Calculated properties

| compound | case | method | remark | result |
|---|---|---|---|---|
| N_O near the a-SiO₂/a-InGaZnO₄ interface | site with 2 Si and 1 Zn neighbors in amorphous SiO₂, 1.3 Å away from interface 1 | HISS | one site in one model; the same calculation in HSE06 missed its lab check | +1/0 CTL referenced to the VBM of amorphous InGaZnO₄ 1.35 eV; 0/-1 CTL referenced to the VBM of amorphous InGaZnO₄ 2.47 eV |
| N_O near the a-Al₂O₃/a-InGaZnO₄ interface | 6.5 angstroms inside the InGaZnO₄ (amorphous) from interface 1 | HISS | one site in one model; a metastable level in HSE06; includes a wider rearrangement of the stack; its depth differs with its charge; the same calculation in HSE06 missed its lab check | +4/+3 CTL referenced to the VBM of amorphous InGaZnO₄ 2.01 eV |